Calculations on Se [#20] (ε_[100] = -0.5%, uniaxial) with r²SCAN+D3(BJ) (remark: doubtful: it relaxed to a cell whose proportions differ from the given one's by over 8%) yield a computed bandgap energy of 1.48 eV. Experimentally, unstrained Se (hexagonal tellurium structure) has a band gap of 1.8 eV (298 K).